* Y2BiO2 in I4/mmm, (001) surface: r²SCAN+rVV10 surface energy per unit area 1.18 J m⁻²
* BaNiSi$_2$ in Cmcm, no. 63, (111) facet, no spin: DFT-r2SCAN surface energy per unit area 0.66 J m⁻²